Relaxed structures from a DFT study of these cases:
- an O vacancy with added F near the interface of Al2O3 on As-terminated GaAs(001)
- an O vacancy near the interface of Al2O3 on As-terminated GaAs(001)

They can include metastable forms and reference structures, such as a clean host or a free molecule. Learned potentials proposed many of the starting structures, and made any amorphous part.

A periodic cell (Al56As56FGa48H4O78, charge -1), relaxed in r2SCAN:
243
Lattice="11.3358 0 0 0 11.3358 0 -0.0883 -0.3394 31.3893" pbc="T T T"
As 9.595 3.441 0.231
As 3.65 3.579 0.303
As 0.896 0.443 0.425
As 1.19 6.6 0.355
As 7.515 7.314 0.368
H 0.118 5.544 0.567
As 10.343 10.066 0.596
As 4.866 10.177 0.73
As 6.571 0.615 0.949
Ga 8.556 5.325 1.48
Ga 11.199 2.522 1.739
Ga 5.382 2.709 1.775
Ga 2.736 5.305 1.752
Ga 0.053 8.103 1.87
Ga 5.887 8.204 1.906
Ga 2.778 11.039 1.909
Ga 8.582 10.967 2.111
As 7.067 3.988 3.059
As 4.247 6.77 3.108
As 1.345 3.88 3.213
As 9.845 6.715 3.17
As 4.136 1.188 3.31
As 1.455 9.522 3.295
As 9.938 1.165 3.364
As 7.141 9.563 3.477
Ga 5.651 5.349 4.54
Ga 8.409 2.591 4.617
Ga 11.272 5.317 4.595
Ga 2.723 2.552 4.721
Ga 2.867 8.095 4.655
Ga 8.539 8.07 4.748
Ga 0.009 10.982 4.682
Ga 5.607 11.06 4.686
As 4.227 3.967 6.03
As 1.393 6.703 6.03
As 1.376 1.072 6.115
As 7.047 1.136 6.056
As 9.853 3.946 6.06
As 7.027 6.703 6.079
As 4.216 9.585 6.064
As 9.934 9.56 6.088
Ga 8.474 11.008 7.445
Ga 5.618 2.54 7.455
Ga 11.261 2.496 7.469
Ga 2.804 5.332 7.476
Ga 8.449 5.321 7.501
Ga 0.01 8.135 7.464
Ga 5.636 8.172 7.466
Ga 2.805 10.988 7.503
As 4.231 1.101 8.871
As 9.866 1.077 8.89
As 1.369 3.902 8.869
As 7.03 3.91 8.902
As 4.209 6.768 8.883
As 9.89 6.752 8.867
As 1.388 9.551 8.891
As 7.059 9.591 8.865
Ga 2.793 2.493 10.287
Ga 8.443 2.488 10.306
Ga 11.28 5.316 10.277
Ga 5.629 5.359 10.29
Ga 2.793 8.157 10.322
Ga 8.47 8.162 10.278
Ga 5.658 11.029 10.281
Ga 11.28 10.955 10.278
As 1.373 1.036 11.651
As 7.07 1.071 11.743
As 4.21 3.948 11.68
As 9.822 3.95 11.694
As 1.362 6.706 11.702
As 7.065 6.75 11.707
As 4.227 9.614 11.668
As 9.85 9.563 11.717
Ga 11.23 2.445 12.98
Ga 5.665 2.574 13.08
Ga 2.779 5.309 13.142
Ga 11.231 8.081 13.093
Ga 5.662 8.223 13.057
Ga 2.814 11.006 13.106
Ga 8.424 5.339 13.211
Ga 8.472 10.973 13.198
As 4.234 1.187 14.439
As 1.333 3.76 14.399
As 1.365 9.487 14.412
As 9.936 1.09 14.505
As 4.265 6.812 14.464
As 7.012 3.906 14.641
As 9.871 6.728 14.643
As 7.012 9.537 14.593
Ga 2.769 2.478 15.947
Ga 11.194 5.027 15.861
Ga 2.808 8.179 15.88
Ga 0.101 10.966 15.853
Ga 5.649 11.152 15.863
Ga 8.5 2.431 16.024
Ga 5.463 5.317 15.99
Ga 8.504 8.221 16.113
As 1.891 6.053 16.949
As 9.575 10.138 17.086
As 3.685 10.191 17.095
As 1.834 0.597 17.348
As 3.674 4.333 17.383
As 7.003 1.067 17.476
As 10.086 3.59 17.45
As 6.981 6.69 17.497
H 5.907 2.16 17.582
H 1.386 6.269 18.36
Al 8.612 5.172 18.534
Al 9.987 9.821 19.364
Al 4.19 10.162 19.445
O 9.586 6.11 19.657
Al 6.291 7.32 19.749
O 10.812 8.289 19.923
O 5.293 0.162 20.018
O 4.957 8.619 19.966
O 8.366 10.11 19.984
O 8.099 4.263 20.07
O 2.13 7.455 20.135
O 2.535 10.25 20.142
O 2.673 1.922 20.248
Al 7.229 0.018 20.338
O 5.392 3.128 20.316
Al 1.435 0.502 20.422
Al 1.115 9.028 20.355
O 0.028 10.605 20.354
Al 4.395 1.653 20.525
O 0.205 4.582 20.543
O 5.014 6.151 20.453
O 8.161 1.536 20.589
O 0.191 1.892 20.599
O 2.676 4.646 20.599
Al 1.391 5.884 20.645
Al 3.82 7.462 20.674
Al 7.151 3.012 20.77
Al 1.429 3.23 20.838
Al 9.754 4.741 20.89
Al 9.472 7.421 20.882
O 7.59 7.73 20.861
Al 4.411 4.544 20.985
Al 9.903 1.641 21.297
O 9.592 3.264 22.045
O 9.602 6.04 22.125
O 9.505 8.874 22.097
O 0.965 9.004 22.132
Al 7.745 9.095 22.076
O 7.163 10.817 22.128
O 1.788 0.497 22.266
O 4.464 1.432 22.267
O 1.213 6.317 22.377
O 3.592 7.71 22.373
Al 10.84 10.05 22.368
O 10.102 0.347 22.462
O 6.907 2.974 22.55
O 4.409 4.098 22.674
O 1.411 3.375 22.757
Al 3.422 0.227 23.024
Al 1.937 7.847 22.997
O 4.087 10.052 23.183
Al 5.332 2.555 23.363
Al 8.452 3.129 23.414
Al 4.843 8.535 23.389
O 6.644 8.48 23.386
Al 1.393 1.744 23.475
Al 1.183 4.986 23.54
Al 7.464 0.224 23.738
F 5.151 6.298 23.665
Al 9.499 5.983 23.867
O 8.606 1.572 24.146
O 11.095 10.23 24.177
Al 4.311 4.95 24.337
O 5.976 0.932 24.352
O 2.804 1.157 24.439
O 8.446 4.568 24.404
Al 10.009 0.402 24.453
O 0.012 1.679 24.5
O 11.061 5.316 24.517
O 2.548 5.528 24.504
O 9.086 7.504 24.49
O 8.617 10.456 24.549
O 1.966 8.377 24.668
O 5.078 3.404 24.874
Al 6.598 7.794 25.14
O 4.862 8.332 25.142
Al 9.19 8.97 25.372
Al 0.743 9.478 25.372
O 6.616 6.218 25.713
Al 3.41 9.105 25.857
Al 5.632 0.432 26.02
Al 7.641 4.939 26.007
Al 2.894 0.592 26.149
O 4.261 10.671 26.092
Al 0.032 1.959 26.249
O 4.038 5.045 26.324
Al 10.878 5.065 26.307
Al 2.648 6.087 26.283
O 1.934 10.36 26.254
O 7.684 8.677 26.353
O 10.76 8.838 26.394
O 10.329 0.544 26.506
O 10.719 3.439 26.714
Al 4.809 3.492 26.653
O 9.196 5.602 26.748
O 4.494 1.629 26.801
O 1.716 1.838 26.809
O 7.026 0.186 26.942
O 6.602 3.814 27.012
O 1.068 5.68 26.983
O 3.065 7.719 26.969
Al 7.82 8.416 28.061
Al 11.164 8.77 28.166
Al 10.363 0.43 28.283
O 3.778 3.212 28.414
Al 1.729 2.404 28.537
Al 8.957 5.624 28.513
O 7.563 6.759 28.603
Al 6.967 0.198 28.655
Al 4.469 1.464 28.713
O 9.481 8.678 28.723
O 0.251 10.446 28.683
O 11.209 1.882 28.827
Al 6.825 3.597 28.778
O 1.038 7.657 28.757
Al 2.963 7.736 28.762
Al 1.053 5.77 28.913
O 5.162 -0.194 28.978
O 8.487 4.021 28.993
O 8.838 0.104 29.134
O 2.689 0.952 29.076
O 6.242 1.963 29.06
O 10.594 5.446 29.064
O 2.916 5.942 29.099
O 1.163 3.927 29.235
O 4.885 7.829 29.266
O 7.161 9.59 29.254
O 5.665 4.906 29.404
O 2.968 9.473 29.369
Al 10.655 3.582 29.473
Al 3.904 4.527 29.629
Al 1.797 10.811 29.583
Al 6.147 6.599 29.735
Al 4.792 9.586 29.708
Al 8.845 9.837 29.982
H 6.866 0.448 30.887

A periodic cell (Al56As56FGa48H4O78, charge -1), relaxed in HSE06:
243
Lattice="11.3358 0 0 0 11.3358 0 -0.0883 -0.3394 31.3893" pbc="T T T"
As 9.593 3.44 0.223
As 3.637 3.571 0.293
As 1.167 6.578 0.336
As 0.892 0.444 0.426
As 7.527 7.339 0.351
H 0.097 5.527 0.583
As 10.355 10.082 0.592
As 4.871 10.184 0.731
As 6.565 0.613 0.944
Ga 8.557 5.342 1.461
Ga 11.206 2.533 1.736
Ga 2.739 5.31 1.736
Ga 5.384 2.718 1.762
Ga 0.053 8.106 1.848
Ga 5.891 8.203 1.895
Ga 2.78 11.043 1.905
Ga 8.584 10.972 2.102
As 7.072 3.995 3.042
As 4.247 6.774 3.095
As 1.35 3.888 3.207
As 9.845 6.722 3.157
As 4.139 1.195 3.299
As 1.452 9.522 3.282
As 9.941 1.171 3.356
As 7.14 9.569 3.466
Ga 5.652 5.351 4.528
Ga 8.408 2.597 4.608
Ga 11.27 5.323 4.586
Ga 2.868 8.098 4.647
Ga 2.725 2.553 4.716
Ga 8.539 8.074 4.74
Ga 0.008 10.983 4.673
Ga 5.607 11.065 4.676
As 7.048 1.14 6.05
As 4.229 3.971 6.024
As 1.392 6.707 6.024
As 1.375 1.073 6.109
As 9.853 3.95 6.053
As 7.026 6.705 6.071
As 4.215 9.588 6.057
As 9.932 9.564 6.083
Ga 8.472 11.011 7.442
Ga 5.618 2.542 7.451
Ga 11.26 2.499 7.465
Ga 2.804 5.335 7.473
Ga 8.448 5.323 7.497
Ga 0.01 8.138 7.46
Ga 5.636 8.175 7.462
Ga 2.804 10.99 7.5
As 4.23 1.102 8.87
As 9.865 1.079 8.89
As 1.369 3.903 8.867
As 7.03 3.912 8.901
As 4.209 6.771 8.882
As 9.891 6.754 8.866
As 1.387 9.553 8.891
As 7.057 9.593 8.864
Ga 2.792 2.494 10.289
Ga 8.442 2.49 10.309
Ga 11.279 5.317 10.279
Ga 5.628 5.36 10.291
Ga 2.792 8.158 10.324
Ga 8.471 8.163 10.278
Ga 5.656 11.03 10.283
Ga 11.279 10.957 10.28
As 1.373 1.036 11.656
As 7.07 1.068 11.747
As 4.209 3.948 11.684
As 9.821 3.953 11.701
As 1.362 6.706 11.707
As 7.068 6.749 11.71
As 4.222 9.617 11.674
As 9.848 9.565 11.72
Ga 11.228 2.444 12.986
Ga 5.664 2.572 13.084
Ga 2.779 5.308 13.148
Ga 11.228 8.081 13.096
Ga 5.665 8.225 13.056
Ga 2.81 11.007 13.118
Ga 8.422 5.338 13.221
Ga 8.47 10.972 13.208
As 1.332 3.76 14.406
As 1.357 9.487 14.422
As 9.935 1.088 14.518
As 4.234 1.187 14.451
As 4.273 6.81 14.463
As 7.01 9.534 14.602
As 7.014 3.897 14.651
As 9.87 6.731 14.653
Ga 11.189 5.027 15.868
Ga 2.809 8.172 15.872
Ga 0.089 10.958 15.873
Ga 5.65 11.15 15.875
Ga 8.5 2.422 16.044
Ga 2.766 2.476 15.955
Ga 5.466 5.312 15.99
Ga 8.503 8.222 16.126
As 1.903 6.049 16.934
As 3.667 10.196 17.088
As 9.533 10.169 17.1
As 1.839 0.587 17.354
As 3.668 4.342 17.379
As 6.997 1.06 17.5
As 10.096 3.581 17.463
As 6.99 6.671 17.497
H 5.9 2.154 17.61
H 1.43 6.313 18.343
Al 8.617 5.156 18.543
Al 9.967 9.815 19.376
Al 4.174 10.153 19.436
O 9.591 6.093 19.666
Al 6.277 7.307 19.74
O 10.792 8.285 19.918
O 4.94 8.604 19.939
O 5.276 0.15 20.021
O 8.346 10.094 20.01
O 8.1 4.252 20.078
O 2.11 7.432 20.139
O 2.52 10.227 20.14
Al 7.219 0.022 20.332
O 2.669 1.906 20.261
O 5.392 3.115 20.328
Al 1.434 0.484 20.439
O 4.997 6.143 20.447
Al 1.095 9.012 20.357
O 0.019 10.592 20.359
Al 4.391 1.642 20.537
O 8.164 1.529 20.596
O 0.192 1.874 20.618
O 0.207 4.567 20.558
O 2.675 4.624 20.61
Al 1.396 5.86 20.67
Al 3.806 7.457 20.66
Al 7.155 3.003 20.78
O 7.58 7.717 20.844
Al 1.426 3.212 20.855
Al 9.754 4.73 20.898
Al 9.458 7.406 20.883
Al 4.411 4.534 20.99
Al 9.902 1.627 21.313
O 9.59 3.252 22.048
Al 7.734 9.104 22.036
O 9.596 6.03 22.131
O 9.489 8.857 22.091
O 0.947 8.985 22.131
O 7.152 10.822 22.125
O 1.801 0.48 22.275
O 4.469 1.419 22.276
O 1.224 6.304 22.39
O 3.59 7.729 22.352
Al 10.823 10.024 22.37
O 10.104 0.326 22.467
O 6.91 2.967 22.557
O 4.421 4.095 22.678
O 1.405 3.364 22.771
Al 3.433 0.215 23.04
Al 1.941 7.843 22.988
O 4.063 10.033 23.24
Al 5.333 2.552 23.367
Al 8.453 3.123 23.418
Al 4.844 8.516 23.399
O 6.642 8.476 23.357
Al 1.403 1.729 23.476
Al 1.176 4.976 23.553
Al 7.466 0.222 23.734
F 5.096 6.316 23.671
Al 9.491 5.979 23.874
O 8.614 1.564 24.137
O 11.064 10.182 24.183
Al 4.302 4.943 24.344
Al 10.008 0.386 24.447
O 5.983 0.931 24.357
O 2.814 1.159 24.44
O 8.451 4.556 24.409
O 0.027 1.634 24.498
O 11.055 5.324 24.522
O 2.539 5.5 24.516
O 9.069 7.5 24.492
O 8.612 10.458 24.551
O 1.973 8.354 24.66
O 5.066 3.398 24.874
Al 6.643 7.801 25.12
O 4.902 8.345 25.154
Al 9.215 8.975 25.358
Al 0.755 9.455 25.362
O 6.634 6.218 25.671
Al 3.432 9.109 25.838
Al 5.638 0.436 26.025
Al 7.64 4.937 26.009
Al 2.905 0.582 26.143
O 4.271 10.675 26.109
Al 0.05 1.936 26.241
O 1.949 10.35 26.218
O 4.039 5.047 26.32
Al 10.881 5.054 26.312
Al 2.647 6.087 26.282
O 7.713 8.679 26.349
O 10.777 8.828 26.394
O 10.337 0.54 26.517
Al 4.805 3.492 26.65
O 10.757 3.424 26.68
O 4.497 1.63 26.801
O 1.729 1.816 26.81
O 9.196 5.573 26.757
O 7.029 0.197 26.946
O 6.588 3.824 27.01
O 1.069 5.682 26.985
O 3.069 7.723 26.955
Al 7.843 8.42 28.055
Al 11.175 8.78 28.163
Al 10.375 0.444 28.291
O 3.774 3.212 28.404
Al 1.758 2.404 28.526
Al 8.953 5.601 28.522
O 7.574 6.767 28.596
Al 6.973 0.198 28.654
Al 4.478 1.46 28.706
Al 2.966 7.744 28.746
O 9.498 8.684 28.724
O 0.262 10.454 28.683
O 11.236 1.891 28.832
Al 6.79 3.61 28.779
O 1.042 7.661 28.753
Al 1.058 5.777 28.906
O 5.171 -0.196 28.982
O 8.428 4.043 29.032
O 8.85 0.116 29.138
O 2.703 0.952 29.081
O 6.232 1.967 29.06
O 10.603 5.407 29.052
O 2.915 5.955 29.093
O 1.207 3.927 29.244
O 7.184 9.598 29.242
O 4.884 7.841 29.262
O 5.639 4.923 29.402
O 2.965 9.476 29.37
Al 10.729 3.576 29.517
Al 3.885 4.53 29.621
Al 1.802 10.82 29.585
Al 6.149 6.609 29.721
Al 4.783 9.59 29.707
Al 8.858 9.846 29.973
H 6.856 0.453 30.883

A periodic cell (Al56As56FGa48H4O78, charge -1), relaxed in HSE06:
243
Lattice="11.3358 0 0 0 11.3358 0 -0.0883 -0.3394 31.3893" pbc="T T T"
As 9.629 3.48 0.049
As 3.659 3.627 0.346
As 1.095 6.533 0.304
As 7.534 7.323 0.311
As 0.866 0.407 0.37
H 0.034 5.486 0.599
As 10.326 10.053 0.572
As 4.863 10.178 0.734
As 6.55 0.615 0.93
Ga 8.583 5.301 1.394
Ga 11.173 2.557 1.63
Ga 2.71 5.334 1.743
Ga 5.375 2.725 1.785
Ga 0.032 8.09 1.825
Ga 5.896 8.2 1.876
Ga 2.755 11.04 1.879
Ga 8.569 10.978 2.082
As 7.086 4.001 3.024
As 9.829 6.705 3.135
As 4.24 6.79 3.087
As 1.314 3.885 3.177
As 4.123 1.183 3.289
As 9.944 1.191 3.3
As 1.438 9.515 3.259
As 7.141 9.565 3.452
Ga 5.654 5.357 4.507
Ga 8.418 2.601 4.586
Ga 11.26 5.321 4.572
Ga 2.867 8.116 4.639
Ga 0.001 10.999 4.637
Ga 2.708 2.563 4.689
Ga 8.54 8.07 4.724
Ga 5.601 11.061 4.663
As 7.051 1.144 6.03
As 4.225 3.975 6.002
As 1.391 6.712 6.009
As 1.369 1.08 6.093
As 9.851 3.953 6.051
As 7.023 6.711 6.063
As 4.214 9.597 6.058
As 9.933 9.575 6.061
Ga 5.621 2.55 7.433
Ga 0.015 8.152 7.445
Ga 8.475 11.019 7.429
Ga 11.264 2.507 7.459
Ga 2.808 5.345 7.459
Ga 8.448 5.332 7.491
Ga 5.639 8.183 7.458
Ga 2.803 11.007 7.492
As 4.234 1.117 8.865
As 9.869 1.088 8.886
As 1.376 3.915 8.864
As 7.031 3.92 8.895
As 4.213 6.779 8.879
As 9.897 6.767 8.858
As 1.391 9.566 8.886
As 7.063 9.604 8.861
Ga 2.802 2.511 10.289
Ga 8.45 2.505 10.305
Ga 11.29 5.334 10.276
Ga 5.637 5.372 10.29
Ga 2.801 8.174 10.32
Ga 8.482 8.178 10.276
Ga 5.662 11.046 10.28
Ga 11.287 10.972 10.28
As 1.382 1.053 11.661
As 7.079 1.085 11.748
As 4.221 3.963 11.691
As 9.832 3.968 11.703
As 1.375 6.725 11.709
As 7.082 6.761 11.712
As 4.231 9.633 11.679
As 9.857 9.581 11.725
Ga 11.242 2.465 12.995
Ga 5.681 2.591 13.092
Ga 11.246 8.102 13.1
Ga 5.684 8.243 13.057
Ga 2.821 11.028 13.127
Ga 2.797 5.332 13.155
Ga 8.44 5.355 13.23
Ga 8.483 10.995 13.212
As 1.348 3.786 14.416
As 1.364 9.514 14.44
As 9.945 1.112 14.532
As 4.25 1.209 14.463
As 4.296 6.835 14.473
As 7.028 9.555 14.61
As 7.032 3.913 14.668
As 9.891 6.753 14.662
Ga 11.214 5.053 15.886
Ga 2.823 8.193 15.877
Ga 0.1 10.993 15.896
Ga 5.657 11.16 15.886
Ga 2.785 2.507 15.966
Ga 5.495 5.341 16.006
Ga 8.523 2.449 16.073
Ga 8.529 8.249 16.132
As 1.925 6.082 16.949
As 3.671 10.228 17.105
As 9.538 10.203 17.132
As 1.853 0.626 17.37
As 3.689 4.375 17.395
As 7.014 1.061 17.521
As 10.128 3.605 17.49
As 7.05 6.693 17.505
H 5.915 2.148 17.65
H 1.473 6.366 18.355
Al 8.687 5.204 18.588
Al 9.98 9.858 19.409
Al 4.194 10.228 19.451
O 9.687 6.117 19.71
Al 6.332 7.383 19.721
O 10.807 8.343 19.936
O 4.994 8.687 19.919
O 5.296 0.213 20.057
O 8.164 4.318 20.131
O 8.348 10.106 20.094
O 2.112 7.447 20.172
O 2.535 10.268 20.169
Al 7.25 0.106 20.309
O 2.716 1.941 20.289
O 5.475 3.143 20.298
O 5.02 6.231 20.361
Al 1.106 9.053 20.377
O 0.03 10.654 20.392
Al 1.47 0.533 20.482
O 8.264 1.575 20.528
Al 4.434 1.707 20.568
O 0.262 1.934 20.645
O 0.308 4.609 20.65
Al 3.835 7.544 20.617
O 2.774 4.646 20.706
Al 7.236 3.029 20.769
Al 1.496 5.881 20.813
O 7.648 7.742 20.835
Al 4.536 4.608 20.917
Al 9.85 4.762 20.939
Al 9.517 7.433 20.927
Al 1.513 3.245 20.95
Al 9.973 1.651 21.297
Al 7.804 9.234 21.926
O 9.673 3.262 22.053
O 9.539 8.906 22.14
O 0.944 9.022 22.148
O 7.203 10.952 22.121
O 9.732 6.068 22.178
O 1.803 0.565 22.333
O 4.448 1.557 22.321
O 3.587 7.953 22.273
Al 10.858 10.104 22.407
O 10.136 0.399 22.505
O 7.015 2.892 22.543
O 1.392 6.329 22.546
O 4.756 4.256 22.606
O 1.522 3.422 22.9
Al 1.999 7.953 23.005
Al 3.442 0.318 23.086
F 5.262 6.606 23.175
O 4.175 10.182 23.238
Al 4.909 8.646 23.309
O 6.71 8.647 23.291
Al 5.425 2.614 23.359
Al 8.549 3.067 23.405
Al 1.385 1.779 23.597
Al 7.494 0.233 23.774
Al 1.426 5.031 23.751
Al 9.597 5.938 23.914
O 8.64 1.559 24.227
Al 4.798 5.217 24.154
O 11.161 10.291 24.202
O 6.009 0.989 24.391
O 8.523 4.519 24.352
O 2.794 1.155 24.525
O 8.85 7.401 24.473
Al 10.042 0.414 24.561
O 0.002 1.764 24.635
O 11.175 5.343 24.646
O 2.944 5.527 24.612
O 8.652 10.44 24.583
O 2.028 8.445 24.676
O 5.129 3.546 24.822
Al 6.702 7.692 24.897
O 4.928 8.278 25.047
O 6.355 5.96 25.2
Al 9.131 8.9 25.339
Al 0.763 9.487 25.4
Al 3.477 9.038 25.838
Al 7.58 4.894 25.854
Al 5.613 0.405 26.021
O 4.241 10.652 26.114
Al 2.847 0.555 26.224
O 7.612 8.523 26.29
O 10.728 8.749 26.319
Al 0.009 1.969 26.43
Al 2.844 5.952 26.406
O 1.914 10.33 26.351
O 10.31 0.511 26.518
Al 10.889 5.109 26.483
Al 4.905 3.441 26.551
O 9.068 5.611 26.61
O 4.527 1.653 26.821
O 1.728 1.867 26.843
O 6.999 0.079 26.929
O 6.664 3.791 26.948
O 4.056 4.867 26.9
O 10.647 3.463 26.967
O 1.195 5.605 26.955
O 3.181 7.654 26.971
Al 7.736 8.375 28.01
Al 11.117 8.656 28.119
Al 10.343 0.303 28.286
Al 8.876 5.633 28.383
O 7.458 6.704 28.498
Al 6.955 0.132 28.641
Al 1.824 2.361 28.605
Al 4.453 1.383 28.744
O 11.212 1.758 28.724
O 3.608 2.988 28.707
Al 6.847 3.547 28.732
O 10.584 5.506 28.673
O 1.046 7.604 28.689
O 9.419 8.577 28.654
O 0.192 10.311 28.671
Al 2.973 7.68 28.761
O 8.514 4.008 28.886
Al 1.07 5.721 28.895
O 5.164 -0.247 29
O 2.659 0.766 28.994
O 6.258 1.917 29.001
O 8.812 -0.001 29.119
Al 10.583 3.519 29.051
O 1.065 3.882 29.155
O 2.898 5.915 29.187
O 7.123 9.521 29.227
O 4.878 7.773 29.282
O 5.686 4.818 29.391
O 2.96 9.381 29.399
Al 1.754 10.687 29.544
Al 3.911 4.48 29.6
Al 6.12 6.535 29.726
Al 4.779 9.527 29.725
Al 8.808 9.719 29.965
H 6.845 0.445 30.868
